Crystal & Space group & Case & Theory & d$_{min}$(I-Ti) [Å] & d$_{min}$(I-Al) [Å] & d(I–V_Al) with the vacancy at the nearest ideal Al site [Å] \\
\hline
titanium trialuminide & I4/mmm & I bound to the Al vacancy, symmetry-distinct Al site of lowest energy, 4 I–Ti and 8 I–Al contacts & r²SCAN & 2.83 & 2.87 & 0.00 \\